Computed values

Q: What does hybrid DFT (HSE06) give for N on O's site next to Si on Al's site in alpha-Al2O3 [R-3c] (in its lowest form at each charge) (remark: not checked against measurements)?
A: The thermodynamic transition level ε(0/-2) relative to the valence band maximum at a hydrostatic volumetric strain of -1.5% is 7.480 eV, the thermodynamic transition level ε(0/-2) relative to the valence band maximum at a hydrostatic volumetric strain of +1.5% is 7.160 eV, the CTL (0/-2) referenced to the valence band edge, -2% in-plane biaxial strain on (001) is 7.631 eV, the CTL (0/-2) referenced to the valence band edge, +2% in-plane biaxial strain on (001) is 6.769 eV, the thermodynamic transition level (0/-2) relative to the valence band maximum, uniaxial stress along [100] giving -1% strain, energetically preferred orientation is 7.375 eV and the thermodynamic transition level (0/-2) relative to the valence band maximum, uniaxial stress along [100] giving +1% strain, energetically preferred orientation is 7.224 eV.